DFT results

compound & symmetry & theory & remark & bulk modulus [GPa] \\
\hline
MnIr2Sn4 & R-3m & MACE-MPA-0 (machine-learned potential) & not the ground state & 99 \\